GaAs(100)/BeTe(100) heterostructure, coincidence cell 2 | r2SCAN+rVV10 with HSE06 band edges | valence band offset E_v(film) − E_v(substrate) 0.01 eV
Pnma GeS(100) on C2/c Ta2O5(100) | r2SCAN+rVV10 with HSE06 band edges | valence band offset E_v(film) − E_v(substrate) 3.57 eV | conduction band offset E_c(film) − E_c(substrate) 0.58 eV
cubic CdS(110)/MgF2(110) heterostructure | r2SCAN+rVV10 with HSE06 band edges | valence band offset E_v(film) − E_v(substrate) 4.97 eV | conduction band offset E_c(film) − E_c(substrate) -2.55 eV
InSe(0001) (P-6m2)/CaSb2O6(10-11) heterostructure | r2SCAN+rVV10 with HSE06 band edges | valence band offset E_v(film) − E_v(substrate) 2.74 eV | conduction band offset E_c(film) − E_c(substrate) -0.97 eV